| compound | case | functional | remark | transition-state energy relative to the separately adsorbed products [eV] | transition-state destabilization relative to the clean surface, both energies referenced to the gas (positive = less stable) [eV] |
|---|---|---|---|---|---|
| decomposition of surface-bound CH3CH2I to surface-bound CH2CH2I and H on Ir(111) with 2.9 coadsorbed CH2CHCH2 per nm² | surface cell area 1.03 nm² | RPBE//rev-vdW-DF2 | the layer rearranges into a higher form than its reference, and a lower one may exist; further bonds break past the saddle; the top lies below the separated reactants or products | -0.13 | 1.20 |